Calculated properties

[M06-SX] As2SSe2 (space group R-3m): calculated band gap = 1.14 eV; vs lab value: As2SSe2 (amorphous): optical gap 1.94 eV
[HSE06] RbNaZnO2 (space group C2/c), on the lattice of KNaZnO2: calculated band gap = 3.60 eV
[HSE06] PtPd2Zn (space group Pmmm): density of states within about 0.4 eV of the Fermi level = 0.584 states/eV per atom
[WC] GeIr (space group P213): density of states within about 0.2 eV of the Fermi level = 0.176 states/eV per atom
[GW (G0W0 from PBEsol)] Sb2Te5 (space group Fdd2): calculated band gap = 0.76 eV
[r2SCAN] GaO3Si (space group P-31m), +2.25% shear strain between [0001] and [11-20]: energy relative to the unstrained cell = 0.795 meV/atom, shear stress = 0.992 GPa
[PBEsol] Mg3Rh4Ti (space group R-3m) (remark: without LO-TO splitting): highest zone-center phonon = 330 cm⁻¹
[optB88-vdW] AgAl7 (space group P2/m): density of states within about 0.2 eV of the Fermi level = 0.396 states/eV per atom
[HSE06] H2HfSe (space group R3m): calculated band gap = 1.14 eV
[HSE06] CoPd3Si8 (space group Pm-3m): volume = 14.8 Å³ per atom
[rVV10] monoclinic arsenic(III) selenide (space group P21/c), -3% uniaxial strain along [001], other dimensions held: lowest optical phonon at the zone centre (negative if imaginary) = 14.53 cm⁻¹
[PBEsol] PbHg4Te5 (space group Imm2) (remark: without LO-TO splitting): highest zone-center phonon = 136 cm⁻¹
[LDA] HfMgO6Y2 (space group R-3): electron effective mass = 0.70 electron masses
[PET-OMat-S (machine-learned potential)] HgTe3Zn2 (space group I212121): formation energy = -0.24 eV per atom
[B3LYP+SOC] BrClMg2S4Sb2 (space group Cm): volume = 25.6 Å³ per atom
[r2SCAN] SeSn4Te3 (space group Pmmm): formation energy = -0.28 eV per atom